Calculated properties

Formula; Case; Method; Remark; Initial-state In 1s binding-energy shift (relative to its element's mean in the defect-free film) [eV]; Initial-state In 1s binding-energy shift (relative to the same atom without the defect) [eV]
amorphous In-Ga-Zn oxide (In:Ga:Zn = 4:1:1); "In atom (bonded to 5 O; 3.63 Å from the defect) at an O vacancy with one H 4.1 Å away (charge -1; as H on metal; the missing O was bonded to 3 In and 1 Ga; the metals nearest to the vacant site are In at 1.6 Å, In at 1.7 Å, In at 2.5 Å, In at 3.3 Å and In at 3.4 Å)"; r2SCAN; "not checked against measurements; a learned potential made the glass; it may ionize in a larger cell; metals trap two of the electrons, and in HSE06 such forms are almost never as stable as charge +1; without the cell's charged background, about 0.2 eV higher per unit of positive charge; with the core hole its sign may differ"; 0.09; -0.02
a-In-Ga-O (cation ratio In:Ga = 2:1); "In atom (bonded to 7 O; to 6 O without the defect; 3.65 Å from the defect) at interstitial H (charge -1; as a hydroxyl; nearest metals In at 2.6 Å, In at 2.6 Å, In at 2.8 Å, In at 2.9 Å and In at 3.3 Å)"; r2SCAN; "not checked against measurements; a learned potential made the glass; metals trap two of the electrons, and in HSE06 such forms are almost never as stable as charge +1; without the cell's charged background, about 0.2 eV higher per unit of positive charge; with the core hole its sign may differ"; -0.34; 0.14
amorphous In-Zn oxide (In:Zn = 2:1); "In atom (bonded to 5 O; 3.33 Å from the defect) at an O vacancy (charge +2; the missing O was bonded to 3 In; nearest metals In at 2.0 Å, In at 2.3 Å, Zn at 3.3 Å, In at 3.3 Å and In at 3.6 Å)"; r2SCAN; "not checked against measurements; a learned potential made the glass; the structure isn't a minimum in HSE06; includes a lasting rearrangement of the glass; without the cell's charged background, about 0.2 eV higher per unit of positive charge; with the core hole its sign may differ"; -0.12; 0.02
a-In-Zn-O (cation ratio In:Zn = 5:1); "In atom (bonded to 5 O; 3.82 Å from the defect) at interstitial H (charge +1; as a hydroxyl; nearest metals In at 2.6 Å, In at 2.7 Å, In at 2.8 Å, In at 2.9 Å and In at 3.1 Å)"; r2SCAN; "not checked against measurements; a learned potential made the glass; without the cell's charged background, about 0.2 eV higher per unit of positive charge; with the core hole its sign may differ"; -0.23; -0.01